Compound & Space group & Case & Method & Remark & Specific surface energy [J/m²] \\
\hline
Cs2PbCl2At2 & I4/mmm & (100) surface, 14.1 Å film & mBEEF & doubtful: it includes the strain energy of another functional's geometry & 0.16 \\
NiSbTe & P2₁3 & (110) facet, 8.9 Å thick & DFT (LDA) & doubtful: it includes the strain energy of another functional's geometry & 0.85 \\
AlPt₅ & Cmmm & (010) facet, 5.8 Å thick & DFT (LDA) & doubtful: it includes the strain energy of another functional's geometry & 2.16 \\
AlZrMg & P6̄2m & (101̄0) facet, 20.4 Å thick & hybrid DFT (HSE06) & doubtful: it includes the strain energy of another functional's geometry & 1.59 \\
Ta₂Si & Pnma & (100) facet, 16.8 Å thick & DFT (LDA) & doubtful: it includes the strain energy of another functional's geometry & 3.50 \\
Ga₃PtSc₂YGe₂ & Amm2 & (010) facet, 17.8 Å thick & DFT (r2SCAN) & - & 0.90 \\
Nb₃C₂ & R3̄c & (0001) facet, 12.5 Å thick & DFT (r2SCAN) & - & 3.33 \\
Pd₃Ti₂ & Cmcm & (110) facet, 13.3 Å thick & hybrid DFT (HSE06) & doubtful: it includes the strain energy of another functional's geometry & 1.84 \\
SnCa₂S₄ & Pbam & (100) facet, 14.1 Å thick & PET-OMat-S (machine-learned potential) & - & 0.77 \\
RhKCs₂F₆ & Fm3̄m & (110) facet, 9.6 Å thick & DFT-PBEsol & - & 0.36 \\
MgSO₄ & I4₁/amd & (110) facet, 11.6 Å thick & DFT-PBEsol & - & 0.44 \\
Al₅Co₆Ta & Cmmm & (010) facet, 18.3 Å thick & DFT-PBEsol & - & 2.05 \\
PdFeP & P4/nmm & (100) facet, 10.8 Å thick & hybrid DFT (HSE06) & doubtful: it includes the strain energy of another functional's geometry & -0.35 \\
BaAg2 & P6/mmm & (11-20) surface, 12.0 Å film & HSE12 & doubtful: it includes the strain energy of another functional's geometry & 0.58 \\
CdSiPAs & Cc & (010) facet, 12.2 Å thick & hybrid DFT (HSE06) & - & 0.68 \\
Al₂CuAgTe₄ & I4̄2m & (100) facet, 6.1 Å thick & hybrid DFT (HSE06) & - & 0.70 \\
LiRbCl₂ & Cmcm & (100) facet, 10.2 Å thick & DFT-PBEsol & - & 0.26 \\
SnMg₂SiP₄ & I4̄ & (100) facet, 5.8 Å thick & DFT (r2SCAN) & - & 0.85 \\
RhCaSb₂ & P4/nmm & (100) facet, 10.8 Å thick & PET-OMAD-S (machine-learned potential) & - & 0.76 \\
AuPt₂ & I4/mmm & (110) facet, 4.0 Å thick & HSEsol & doubtful: it includes the strain energy of another functional's geometry & 2.03 \\
La5YAg4 & P4/mmm & (110) surface, 5.3 Å film & DFT (r2SCAN) & - & 0.81 \\
Zn₃Hg₂Se₃Te₂ & R3m & (112̄0) facet, 6.3 Å thick & r2SCAN+rVV10 & doubtful: it includes the strain energy of another functional's geometry & 0.35 \\
FeBi2 & I4/mcm & (101) surface, 8.7 Å film & DFT-PBEsol & - & 0.46 \\
IrCs₂FCl₅ & I4mm & (100) facet, 14.2 Å thick & r2SCAN+D3(BJ) & - & 0.18 \\
ScLuY₂O₆ & P6̄m2 & (112̄0) facet, 3.6 Å thick & DFT-PBEsol & - & 1.09 \\
Sn₂InMg₇ & I4/mmm & (100) facet, 9.6 Å thick & DFT (r2SCAN) & - & 0.63 \\
CuAg₉ & P4/m & (101) facet, 10.1 Å thick & EAM (force field) & - & 1.07 \\
PbSe & P63/mmc & (11-20) surface, 4.2 Å film & hybrid DFT (HSE06) & doubtful: it includes the strain energy of another functional's geometry & 0.19 \\
MnZrS3 & P21/m & (100) surface, 13.9 Å film & DFT-PBEsol & - & 0.89 \\
Zr₅S₂ & C2/c & (001) facet, 15.9 Å thick & DFT-PBEsol & - & 1.77 \\
Pb3SSeTe & C2/m & (110) surface, 12.4 Å film & optB86b-vdW & doubtful: it includes the strain energy of another functional's geometry & 0.44 \\
Pt₃Tm & Pm3̄m & (111) facet, 4.7 Å thick & DFT (r2SCAN) & - & 1.52 \\